Crystal, System, Theory, Remark, Result
free-standing brookite TiO2(010) slab with 6 cation layers, "indexed in a 9.2 × 5.4 × 5.1 Å basis, double-sided H2O adsorption, 5 per side per 47 Å² cell", r2SCAN on r2SCAN+rVV10 geometries, not checked against measurements; these methods wrongly put other TiO2 phases below rutile, 0 K formation energy E_f relative to bulk rutile (P42/mnm) and H2O(g) -169.0 meV per cation; bulk transformation energy from rutile (P42/mnm) to the polymorph from which the slab was cut -28.7 meV per cation
a free-standing (001) film of 10 cation layers cut from rutile (P42/mnm) GeO2, "2×2 cell, with 8 H2O taken up on each face per 78 Å² cell", r2SCAN+rVV10, not checked against measurements, 0 K formation energy E_f relative to bulk rutile (P42/mnm) and H2O(g) -104.9 meV per cation